Calculated properties

Compound; Space group; Case; Method; Remark; Result
4H-SiC; -; pair made of a C vacancy and a P-on-C substitution (VC–PC), polytype 4H, defect charge -1, local symmetry C1; RPBE at r2SCAN's lattice; the structure may be metastable in r2SCAN; ⟨d(P–Si)⟩ over 3 Si neighbors of the defect P 2.163 Å
BaZrO₃ perovskite with 2 Nd on Ba sites and 1 barium vacancy per 8 f.u.; -; lowest-energy ordering among those sampled, stress-free, SG Pmm2, pseudocubic lattice parameters ordered a ≤ b ≤ c; PBEsol; not checked against measurements; "unit-cell edge length a 4.131 Å; lattice parameter b 4.131 Å; lattice constant c 4.139 Å; unit-cell volume per formula unit (V/Z) 70.63 Å³; average M–X–M angle between connected octahedra 162.5 degrees"
alpha-Al₂O₃; R3̄c; pair made of a La-on-Al substitution and a C-on-Al substitution (LaAl–CAl), charge +1, C1 symmetry, local vibrational mode: the 2nd highest of 3; RPBE at r2SCAN's lattice; its lab check passed, but had no case like this; ν_harm 1375 1/cm
HfZrO₄; Pc; pair made of a Ta-on-Hf substitution and an Al-on-Hf substitution (TaHf–AlHf), polar orthorhombic phase, Hf and Zr in alternate (001) planes, charge -1, spin 1/2, about C1 symmetry, nucleus: Zr with 7 O at 2.02 to 2.31 Å, 3.43 Å from the atom with the most spin; PBEsol on HSE06 geometries; "hardly checked against measurements for such a metal; the isotropic part lacks core polarization"; axial hyperfine parameter b of ⁹¹Zr (defined by A∥ = a + 2b) -0.75 MHz
wet-etch reaction in which liquid water breaks the Si-Si bond of silicon modeled as a Si(OH)₃-SiH₂SiH₃ cluster; -; extra explicit H2O: 3, medium: pure water, mechanism: associative; DLPNO-CCSD(T)/CBS//B3LYP-D4 plus ωB97M-V/SMD solvation; "this method missed its lab check; in ωB97M-V/SMD it lies below a neighboring minimum, so is no barrier from that side"; first transition-state free energy referenced to the reactants at infinite separation (silicon–oxygen bond formation, 25 °C) 55.0 kJ mol⁻¹
Ge(100)-(2×1), with one OH and one H on each dimer, and every OH on the same side of the row; -; "band of the rock of CH3 bonded to C (mixed with the rock of CH2 bonded to C and N; the lower in wavenumber of 2 such; one mode per cell) at the reacting site after the step O-H* + Hf(NEtMe)4 → O-Hf(NEtMe)3* + HNEtMe, 1.3 nm² cell"; r2SCAN+rVV10; the product may have lower forms; relative contribution of the named vibration to the band 45 %
freestanding (100)-oriented antipolar Pbca ZrO₂ thin film with a thickness of 6 cation layers; -; indexed to lattice parameters 10.1, 5.3 and 5.1 Å, both faces N-substituted, each with 1 × (2 N for 3 O) per 27 Å² cell; r2SCAN on r2SCAN+rVV10 geometries; "not checked against measurements; the bare film is only metastable"; reaction energy ΔE of the bare slab with NH₃, giving off H₂O, per 3 O removed and 2 N incorporated (ΔE < 0 favourable) 4.966 eV
α-SnO; -; Y-on-Sn substitution (YSn), in the q = +1 charge state; r²SCAN; -; "q_Bader(O) averaged over 4 atoms 2.2 Å from the defect center -1.35 e; q_Bader(Sn) averaged over 4 atoms 3.5 Å from the defect center 1.32 e; q_Bader(Sn) averaged over 4 atoms 3.8 Å from the defect center 1.29 e; q_Bader(Sn) averaged over 3 atoms 3.9 Å from the defect center 1.32 e"
amorphous indium zinc oxide with an atomic In:Zn ratio of 1:1; -; "O atom (bonded to 1 In and 2 Zn; 3.20 Å from the defect) at interstitial H (charge -1; as H on metal; nearest metals In at 1.8 Å, Zn at 2.6 Å, In at 3.1 Å, Zn at 3.1 Å and Zn at 3.1 Å)"; r²SCAN; "not checked against measurements; a learned potential made the glass; usually not the lowest form at this charge; without the cell's charged background, about 0.2 eV higher per unit of positive charge; with the core hole its sign may differ"; "initial-state O 1s core-level binding energy shift relative to the O average in the defect-free film -0.72 eV; O 1s binding energy shift in the initial-state approximation, relative to the same atom without the defect -0.07 eV"
Cu; Fm3̄m; (111) cleavage with Bi replacing Cu atoms at the fracture plane, Γ_Bi = 18.09 nm⁻² (1 per primitive 2D cell), cell charge q = 0, cleaved between atomic planes spaced by 2.06 Å; r²SCAN; the guests by themselves already part the crystal; "rigid-body separation energy E_sep at a crack opening of 2.2 Å 0.795 J/m2; ideal work of separation (rigid, fully separated) 0.958 J/m2"
gaseous CoCp(chd)⁻; -; doublet, anion of: (1,3-cyclohexadiene)(cyclopentadienyl)cobalt; ωB97X-D3(BJ); -; zero-point vibrational energy 5.577 eV
Ru; P6₃/mmc; N-O interstitial pair, 96-site supercell, pair separation 2.23 Å, 1 common host neighbor, N coordinated by 4 Ru and O by 4 Ru; r²SCAN; not checked against measurements; pair binding energy (positive when binding is favorable) -1.083 eV
clean Co(0001) surface; -; "C atom (bonded to H and 2 C, and to Co of the surface; C-C 1.43 to 1.44 Å, C-surface Co 2.02 Å; one of 2 alike) of intact adsorbed PhSH, adsorbed at a surface density of 1.19 × 10¹⁴ per cm²"; r2SCAN on r2SCAN+rVV10 geometries; at best metastable, as a reacted form is lower; "initial-state Bader charge of C (no core hole) -0.10 e; Bader charge of C with the core hole (hole charge included) -1.26 e; adsorbate Bader electron gain in the core-hole state (overstates charge transfer) 0.91"
reaction Co(acac)2* → Co(CH3C(O)CHC(CH2)O)(acac)* + H* on Si-terminated CoSi2(111) precovered with 2.7 acac per nm²; -; 1.49 nm² cell, acac: acetylacetonate; harmonic transition-state theory on RPBE//rev-vdW-DF2; "an adsorbed state may be short-lived; the barrier may be far too high, as the path may not begin at the reactant's lowest pose; the surface itself rearranges; the layer rearranges into a higher form than its reference, and a lower one may exist; the search may have missed a lower arrangement of the layer; may be too fast, as any rise to the separated fragments isn't counted; the reactant is unbound in this method, so this means little"; "log10(k1/s⁻¹), forward step, T = 200 °C -13.7; log10(k1/s⁻¹), forward step, T = 300 °C -9.1; log10(k1/s⁻¹), forward step, T = 400 °C -5.9"
rutile SnO2; P42/mnm; Mn on Sn's site, charge -1, spin 2, about C2h symmetry, nucleus: Sn with 6 O at 2.06 to 2.10 Å, 3.66 Å from the atom with the most spin, mean of 2 alike; r2SCAN on HSE06 geometries; -; site spin magnetisation (Voronoi-cell integration) 0.002 electrons
aqueous cleavage of the Si-H bond of Si-H on the dimer of a nine-atom cage cut from Si(100) and capped with H (a cluster model of silicon) by acid hydrolysis with H3O⁺; -; direct reaction in 1 M etchant without forming an adduct, 3 extra explicit solvent waters; ωB97M-V/SMD//B3LYP-D4; "this method missed its lab check; probably too high, as the hydronium must stay beside the bond"; "Gibbs free energy of association of the separated reactants into the reactant complex at 25 °C 33.6 kJ mol⁻¹; G(TS) − ΣG(isolated reactants) at 25 °C for Si–O formation and Si–H scission with H transfer 175.3 kJ mol⁻¹; relative Gibbs energy of the post-reaction complex (25 °C, separated reactants as zero) -0.6 kJ mol⁻¹"
amorphous In-Ga-Zn oxide (In:Ga:Zn = 1:1:4); -; "In atom (bonded to 5 O; 3.83 Å from the defect) at an O vacancy (charge +2; the missing O was bonded to 1 In and 3 Zn; nearest metals Zn at 1.8 Å, Zn at 2.0 Å, Zn at 2.2 Å, In at 2.4 Å and Ga at 3.5 Å)"; r²SCAN; "not checked against measurements; a learned potential made the glass; without the cell's charged background, about 0.2 eV higher per unit of positive charge; with the core hole its sign may differ"; "initial-state In 1s core-level binding energy shift relative to the In average in the defect-free film 0.03 eV; In 1s binding energy shift in the initial-state approximation, relative to the same atom without the defect -0.10 eV"
amorphous In-Ga oxide (In:Ga = 2:1); -; O atom (bonded to 3 In and 1 Ga at 1.91 to 2.47 Å), defect-free, quenched sample 6; r²SCAN; "such values missed their lab check; a learned potential made the glass"; "¹⁷O quadrupolar coupling constant C_Q 2.06 MHz; quadrupole asymmetry parameter η 0.88"
clean Mo(110) surface; -; "O atom (in C11H10Co2O5; bonded to C, and to 3 Mo of the surface) of the adsorbed product of the step CCTBA → CO* + C11H10Co2O5* (CCTBA dissociates at its Co-C bond), adsorbed at a surface density of 0.89 × 10¹⁴ per cm²"; RPBE ΔSCF on r2SCAN+rVV10 geometries; "its lab check passed, but had no case like this; the product may have lower forms"; O 1s core-level binding energy (CLBE, Fermi-level reference, aligned to one measured peak) 531.89 eV
amorphous InGaZnO₄ quenched at 3 K/ps; -; "O atom (bonded to 2 In and 2 Ga; 3.01 Å from the defect) at interstitial H (charge -1; as a hydroxyl; nearest metals Ga at 2.4 Å, Zn at 2.4 Å, In at 2.5 Å, In at 2.8 Å and Ga at 3.3 Å)"; r²SCAN; "not checked against measurements; a learned potential made the glass; it may ionize in a larger cell; metals trap two of the electrons, and in HSE06 such forms are almost never as stable as charge +1; includes a lasting rearrangement of the glass; without the cell's charged background, about 0.2 eV higher per unit of positive charge; with the core hole its sign may differ"; "initial-state O 1s core-level binding energy shift relative to the O average in the defect-free film 0.58 eV; O 1s binding energy shift in the initial-state approximation, relative to the same atom without the defect -0.13 eV"
amorphous Na2Si2O5; -; reaction Na-O + NH3 → Na-NH2 + H-O of one molecule with one Na-O bond, at one 2.33 Å bond picked as typical, with the attacked Na bonded to 5 O, and the leaving O to 1 Si and 3 Na at angles of 94°, 101° and 113° to the bond; PBE0-D3(BJ) on r2SCAN+rVV10 geometries; "not checked against measurements; a learned potential made the glass; other bonds change too; the search is unsure in glasses with a metal"; reactant complex energy with respect to the isolated molecule and the empty glass -0.37 eV
GaN; -; pair made of a Ca-on-Ga substitution and an As-on-N substitution (CaGa–AsN), charge-state-specific ground-state geometry; r²SCAN; not checked against measurements; "lowest eigenvalue of the elastic dipole tensor in charge state 0 (positive for lattice expansion) 20.3 eV; middle principal value of the elastic dipole tensor Pij at q = 0 (positive = expands the crystal) 39.1 eV; elastic dipole tensor, max. principal value (q = 0, > 0 for expansion) 39.1 eV"
low-density non-crystalline SiO₂; -; reaction Si-O + HCl → Si-Cl + H-O of one molecule with one Si-O bond, for one representative 1.62 Å Si–O bond, attacked Si coordinated by 4 O, leaving O by 2 Si, Si–O–Si angle 129°; PBE0-D3(BJ) on r2SCAN+rVV10 geometries; "the same calculation in r2SCAN+rVV10 missed its lab check on reaction energies; the glass is a bond-switching model"; energy change on reaction, starting from the free gas and the gas-free glass (negative when favoured) 0.99 eV
CdTe; -; pair made of a Cd vacancy and a F-on-Te substitution (VCd–FTe), charge +1, atom: F with 2 Cd at 2.20 Å, part of the defect; HSE06 ΔSCF on r2SCAN geometries; such values missed their lab check, which had only other elements; F 1s core-level shift with respect to F_Te in the +1 charge state -0.10 eV
a-In–Ga–Zn–O with cation ratio In:Ga:Zn = 3:1:2; -; "Zn atom (bonded to 4 O; 3.99 Å from the defect) at interstitial H (charge -1; as a hydroxyl; nearest metals Zn at 2.4 Å, Zn at 2.5 Å, Ga at 2.9 Å, Ga at 3.2 Å and In at 3.3 Å)"; r²SCAN; "such values missed their lab check; a learned potential made the glass; it may ionize in a larger cell; metals trap two of the electrons, and in HSE06 such forms are almost never as stable as charge +1; includes a lasting rearrangement of the glass; the sign means little, as η is near 1"; "⁶⁷Zn C_Q -18.4 MHz; quadrupole asymmetry parameter η 0.92"
HI* → H* + I* step on Si-terminated TaSi₂(101̄2) carrying a preadsorbed iodine density of 6.5 per nm²; -; surface cell area 1.53 nm²; rev-vdW-DF2; "this method missed its lab check on clean surfaces' barriers; the surface itself rearranges; the barrier may be too high, as the path starts above the reactants' lowest state; the layer rearranges into a higher form than its reference, and a lower one may exist; the search may have missed a lower arrangement of the layer"; Ea of the reverse step, with the products adsorbed apart as the reference 1.05 eV
the aqueous oxidation of the Ge-Si bond of Ge(OH)F2-SiH3 (a cluster model of SiGe) by HO2⁻; -; 3 further explicit waters, etchant at 1 mol/L, an alternative to the lowest path found, multistep oxidation; PBE0-D3(BJ)/SMD//B3LYP-D4; "this method missed its lab check; rough, as a constrained structure stands in for a saddle; ωB97M-V's barriers for Ge and SiGe are far above those from measured etch rates"; overall free-energy barrier ΔG‡ (25 °C, largest climb from the reactants or any earlier minimum) 70.9 kJ mol⁻¹
baddeleyite-type HfO₂; -; pair made of a Zr-on-Hf substitution and an Y-on-Hf substitution (ZrHf–YHf), charge 0, spin 1/2, about C1 symmetry, nucleus: Zr with 7 O at 1.99 to 2.26 Å, part of the defect, 3.72 Å from the atom with the most spin; DD-PBE0 on HSE06 geometries; "the isotropic part is numerically unsure by about 3 MHz; the isotropic part lacks core polarization"; a_iso(⁹¹Zr) 0.46 MHz
the aqueous conversion of [Hf(H3SiO4)2(OH)3(H2O)]⁻ (octahedral, singlet, ligand bound by 2 O, protonated at O ×6) to [Hf(H3SiO4)2(OH)3]⁻ (trigonal bipyramidal, singlet, ligand bound by 2 O, protonated at O ×6); -; "balanced by liquid water; ligand, in any protonation state: silicate"; PBE0-D3(BJ)/SMD//B3LYP-D4 with no outer waters; not checked against measurements; ΔG°(25 °C) 13.5 kJ mol⁻¹
mono-I-terminated Si(100)-(2×1) (one I bonded to each dimer atom); -; etch step (*Si)2(*SiI)SiI + I(g) → Si-I-Si, with the radical bridging the two atoms whose bond has parted (I• breaking the Si-Si back bond), 1.18 nm² surface cell; rev-vdW-DF2//r2SCAN+rVV10; "not checked against measurements; includes the strain of a crowded layer; other bonds change too; without the halogen atom's spin-orbit coupling"; reaction energy ΔEr from the isolated reactants to the product 0.68 eV
Au(111) clean surface; -; reaction N2H4 → NHNH2* + H* (dissociative adsorption), 1.16 nm² surface cell; transition-state theory on RPBE//r2SCAN+rVV10; "r2SCAN+rVV10 missed its lab check on barriers; this method's largest rise lies between other states"; "lg(r/s⁻¹) per free surface site, gas → TS, 1 Torr, 100 °C -15.3; lg(r/s⁻¹) per free surface site, gas → TS, 1 Torr, 200 °C -11.4; lg(r/s⁻¹) per free surface site, gas → TS, 1 Torr, 300 °C -8.9; lg(r/s⁻¹) per free surface site, gas → TS, 1 Torr, 400 °C -7.0"
HfB2; P6/mmm; Fe on B's site; PBEsol on r2SCAN geometries; "not checked against measurements; may not be converged with the cell's size"; Fe impurity formation energy, referenced to bulk Fe and bulk B 4.01 eV